Computed values

Formula & Space group & System & Functional & Remark & Result \\
\hline
AlAs (aluminum arsenide) & - & Ni$_\text{Al}$, neutral defect with 3 unpaired electrons & PBEsol (partly with r²SCAN force constants) + T-matrix and Boltzmann transport & the same calculation in r2SCAN missed its lab check; leaves out scattering by the defect's spin or reorientation & defect concentration for a 10% reduction in lattice thermal conductivity at room temperature 1.7e+19 cm⁻³; defect concentration for a 50% reduction in lattice thermal conductivity at room temperature 2.4e+20 cm⁻³ \\
amorphous In-Ga-O with In:Ga = 2:1 & - & In atom (bonded to 6 O; 3.76 Å from the defect) at an O vacancy with one H 2.6 Å away (charge -1; as H on metal; the missing O was bonded to 3 In and 1 Ga; the metals nearest to the vacant site are In at 1.7 Å, Ga at 2.2 Å, In at 2.2 Å, Ga at 2.5 Å and Ga at 3.5 Å) & DFT-r2SCAN & not checked against measurements; a learned potential made the glass; metals trap two of the electrons, and in HSE06 such forms are almost never as stable as charge +1; without the cell's charged background, about 0.2 eV higher per unit of positive charge; with the core hole its sign may differ & initial-state ΔBE(In 1s) vs. the In mean in the defect-free film -0.37 eV; In 1s binding energy shift in the initial-state approximation, relative to the same atom without the defect -0.31 eV \\
the reaction Al(N(CH3)2)3* → Al(N(CH3)2)2* + N(CH3)2* on Al-terminated RuAl(100) precovered with 11.2 F per nm² & - & 1.61 nm² cell & harmonic transition-state theory on optB88-vdW//rev-vdW-DF2 & the same calculation in rev-vdW-DF2 missed its lab check on clean surfaces' barriers; the layer rearranges into a higher form than its reference, and a lower one may exist; the barrier may be too high, as the path starts above the reactants' lowest state; the search may have missed a lower arrangement of the layer; may be too fast, as any rise to the separated fragments isn't counted & lg(k$_{fwd}$/s⁻¹) at 200 °C 3.1; lg(k$_{fwd}$/s⁻¹) at 300 °C 5.2; lg(k$_{fwd}$/s⁻¹) at 400 °C 6.8 \\
gas-phase abstraction Ni(EtCp)2 + CH3 → Ni(cyclo[C(CHCH3)CHCHCHCH])(EtCp) + CH4 & - & - & transition-state theory with Eckart tunneling on PW6B95-D3(BJ)//ωB97X-D3(BJ) & not checked against measurements; spin-contaminated; part of the path wasn't followed, so the barrier may be higher & base-10 logarithm of the limiting high-pressure rate constant k$_{∞}$ in cm³ molecule⁻¹ s⁻¹ at 100 °C -15.6; base-10 logarithm of the limiting high-pressure rate constant k$_{∞}$ in cm³ molecule⁻¹ s⁻¹ at 200 °C -15.2; base-10 logarithm of the limiting high-pressure rate constant k$_{∞}$ in cm³ molecule⁻¹ s⁻¹ at 300 °C -14.9; base-10 logarithm of the limiting high-pressure rate constant k$_{∞}$ in cm³ molecule⁻¹ s⁻¹ at 400 °C -14.6 \\
bare Mo(110) & - & surface Mo atom (bonded to 10 Mo, and to 2 C of the adsorbate; 0.1 Å above the adsorbate-free surface's top heavy atom; one of 2 alike) beside intact adsorbed Pt(MeCp)Me3, coverage 0.89 per nm² & RPBE ΔSCF on r²SCAN+rVV10 geometries & its lab check passed, but had no case like this; partly dissociated, with a bond stretched by over 18% & ΔBE(Mo 3d5/2) vs. the substrate peak -0.17 eV \\
Mn substituting for Si at the coincidence interface of tetragonal WSi2(110) with Ti-terminated TiN(111) & - & one solute atom per 0.71 nm², matched at 4:9 surface cells, rotated by 0.2°, TiN strained by 1.2% and 0.4% & DFT-r2SCAN & not checked against measurements; an idealized interface, with no sites tried inside the TiN & impurity segregation energy at the most favourable site with respect to a substitutional lattice site in bulk WSi$_{2}$ (negative = exothermic) -0.34 eV \\
RuSi (ruthenium silicide) & Pm$\bar{3}$m, no. 221 & He hopping between interstitial positions, helium pressure of 1 bar, dilute limit assumed, ignoring compound formation & PBEsol + harmonic transition-state theory on rescaled r²SCAN geometries and vibrations & not checked against measurements; the barrier differs much at the rougher settings that chose the path & common logarithm of the permeability coefficient in atoms per metre per second at 100 °C -70.5; common logarithm of the permeability coefficient in atoms per metre per second at 400 °C -31.7; common logarithm of the permeability coefficient in atoms per metre per second at 800 °C -13.7 \\
Hf(NEtMe)4 adsorbed on bare rutile SnO2(110) & - & intact molecule, surface coverage 0.58 nm^-2 & rev-vdW-DF2//r²SCAN+rVV10 & not checked against measurements; partly dissociated, with a bond stretched by over 18%; depends on the slab's thickness; at best metastable, as a reacted form is lower in r2SCAN+rVV10 & binding energy to the surface (negative if bound) -3.29 eV \\